DFT results

crystal, case, functional, remark, result
a-InGaZnO (In:Ga:Zn = 4:1:1), "Ga atom (neighbours O at 1.82 and 1.83 Å; H at 1.72 Å; nearest metal In at 3.02 Å; 1.72 Å from the defect) with the most spin in its sphere at an O vacancy holding one H (charge 0; as H on metal; the missing O was bonded to 3 In; nearest metals Ga at 2.0 Å, In at 2.3 Å, In at 2.3 Å, In at 2.6 Å and In at 3.7 Å)", HSE06 on r2SCAN geometries, not checked against measurements; a learned potential made the glass; the structure isn't a minimum in HSE06; it may ionize in a larger cell; this method's Ga and In couplings were 30 to 70% too small in two measured radicals; the isotropic part lacks core polarization; this form is never the stable one in HSE06, a_iso for ⁶⁹Ga 2098 MHz; ⁶⁹Ga hyperfine tensor principal component with the smallest absolute value 2021 MHz; intermediate-magnitude principal value of the ⁶⁹Ga hyperfine tensor 2027 MHz; ⁶⁹Ga hyperfine tensor eigenvalue of greatest magnitude 2246 MHz
amorphous Ga2O3 (a-Ga2O3), "Ga atom (neighbours O at 1.77, 1.81, 1.86 and 1.90 Å; nearest metal Ga at 2.82 Å; 5.41 Å from the defect) at an O vacancy holding one H (charge 0; as H on metal; the missing O was bonded to 3 Ga; nearest metals Ga at 1.5 Å, Ga at 2.0 Å, Ga at 3.0 Å, Ga at 3.2 Å and Ga at 3.3 Å)", r2SCAN meta-GGA, not checked against measurements; a learned potential made the glass; this method's Ga and In couplings were 30 to 70% too small in two measured radicals; the isotropic part lacks core polarization; this form is never the stable one in HSE06, a_iso for ⁶⁹Ga 61.9 MHz; ⁶⁹Ga hyperfine tensor principal component with the smallest absolute value 60.1 MHz; intermediate-magnitude principal value of the ⁶⁹Ga hyperfine tensor 60.2 MHz; ⁶⁹Ga hyperfine tensor eigenvalue of greatest magnitude 65.3 MHz
Ga-Zn-O in the amorphous phase (Ga:Zn at. ratio 1:2), metal with the most spin at an O vacancy holding one H (charge 0; with one electron trapped on metals), LAK on r2SCAN geometries, not checked against measurements; a learned potential made the glass; the isotropic part lacks core polarization; such forms are almost never the stable ones; most sites may ionize in a larger cell, "isotropic ⁶⁹Ga hyperfine coupling, mean over 16 sites where that is Ga 2315 MHz; A_iso(⁶⁹Ga), minimum over 16 sites where that is Ga 1093 MHz; maximum isotropic hyperfine coupling constant of ⁶⁹Ga over 16 sites where that is Ga 3380 MHz; scatter (1σ) of the isotropic ⁶⁹Ga hyperfine coupling over 16 sites where that is Ga 695 MHz"
Ga-Zn-O in the amorphous phase (Ga:Zn at. ratio 1:1), "Ga atom (neighbours O at 1.83, 1.84 and 1.85 Å; H at 1.66 Å; nearest metal Ga at 3.05 Å; 1.66 Å from the defect) at an O vacancy holding one H (charge 0; as H on metal; the missing O was bonded to 3 Ga; nearest metals Ga at 1.6 Å, Ga at 2.0 Å, Ga at 2.1 Å, Zn at 3.2 Å and Zn at 3.3 Å)", LAK on r2SCAN geometries, not checked against measurements; a learned potential made the glass; it may ionize in a larger cell; the isotropic part lacks core polarization; this form is never the stable one in HSE06, a_iso for ⁶⁹Ga 600 MHz; ⁶⁹Ga hyperfine tensor principal component with the smallest absolute value 564 MHz; intermediate-magnitude principal value of the ⁶⁹Ga hyperfine tensor 566 MHz; ⁶⁹Ga hyperfine tensor eigenvalue of greatest magnitude 671 MHz
Ga-Zn-O in the amorphous phase (Ga:Zn at. ratio 5:1), "Ga atom (neighbours O at 1.83, 1.83, 1.86 and 1.88 Å; nearest metal Ga at 3.14 Å; 4.22 Å from the defect) at an O vacancy (charge +1; the missing O was bonded to 3 Ga; nearest metals Ga at 1.9 Å, Ga at 2.1 Å, Ga at 2.9 Å, Ga at 3.0 Å and Zn at 3.5 Å)", r2SCAN meta-GGA, not checked against measurements; a learned potential made the glass; this method's Ga and In couplings were 30 to 70% too small in two measured radicals; the isotropic part lacks core polarization; this form is never the stable one in HSE06, a_iso for ⁶⁹Ga 52.0 MHz; ⁶⁹Ga hyperfine tensor principal component with the smallest absolute value 49.9 MHz; intermediate-magnitude principal value of the ⁶⁹Ga hyperfine tensor 50.1 MHz; ⁶⁹Ga hyperfine tensor eigenvalue of greatest magnitude 56.0 MHz
amorphous In-Ga-Zn oxide (In:Ga:Zn = 3:1:1), "Ga atom (neighbours O at 1.84, 1.90 and 1.91 Å; nearest metal In at 3.03 Å; 1.87 Å from the defect) with the most spin in its sphere at an O vacancy with one H 2.2 Å away (charge 0; as H on metal; the missing O was bonded to 2 In and 1 Ga; the metals nearest to the vacant site are In at 1.7 Å, Ga at 1.9 Å, In at 2.9 Å, Zn at 3.2 Å and In at 3.4 Å)", r2SCAN meta-GGA, not checked against measurements; a learned potential made the glass; it may ionize in a larger cell; this method's Ga and In couplings were 30 to 70% too small in two measured radicals; the isotropic part lacks core polarization; this form is never the stable one in HSE06, a_iso for ⁶⁹Ga 1154 MHz; ⁶⁹Ga hyperfine tensor principal component with the smallest absolute value 1109 MHz; intermediate-magnitude principal value of the ⁶⁹Ga hyperfine tensor 1111 MHz; ⁶⁹Ga hyperfine tensor eigenvalue of greatest magnitude 1242 MHz
In-Ga-O in the amorphous phase (In:Ga at. ratio 1:2), "Ga atom (neighbours O at 1.81, 1.86 and 1.88 Å; H at 1.58 Å; nearest metal Ga at 2.90 Å; 1.58 Å from the defect) at an O vacancy holding one H (charge 0; as H on metal; the missing O was bonded to 1 In and 2 Ga; nearest metals Ga at 1.7 Å, In at 2.1 Å, Ga at 2.4 Å, In at 3.0 Å and Ga at 3.6 Å)", LAK on r2SCAN geometries, not checked against measurements; a learned potential made the glass; it may ionize in a larger cell; the isotropic part lacks core polarization; this form is never the stable one in HSE06, a_iso for ⁶⁹Ga 133 MHz; ⁶⁹Ga hyperfine tensor principal component with the smallest absolute value 122 MHz; intermediate-magnitude principal value of the ⁶⁹Ga hyperfine tensor 123 MHz; ⁶⁹Ga hyperfine tensor eigenvalue of greatest magnitude 155 MHz
Ga-Zn-O in the amorphous phase (Ga:Zn at. ratio 2:1), "Ga atom (neighbours O at 1.89, 1.89, 1.99, 2.04 and 2.06 Å; nearest metal Ga at 2.82 Å; 2.1 Å from the defect) at an O vacancy with one H 3.0 Å away (charge 0; as H on metal; the missing O was bonded to 2 Ga and 2 Zn; the metals nearest to the vacant site are Ga at 1.9 Å, Zn at 2.1 Å, Ga at 2.1 Å, Zn at 3.2 Å and Ga at 3.2 Å)", LAK on r2SCAN geometries, not checked against measurements; a learned potential made the glass; the isotropic part lacks core polarization; this form is never the stable one in HSE06, a_iso for ⁶⁹Ga 51.1 MHz; ⁶⁹Ga hyperfine tensor principal component with the smallest absolute value 46.6 MHz; intermediate-magnitude principal value of the ⁶⁹Ga hyperfine tensor 47.2 MHz; ⁶⁹Ga hyperfine tensor eigenvalue of greatest magnitude 59.6 MHz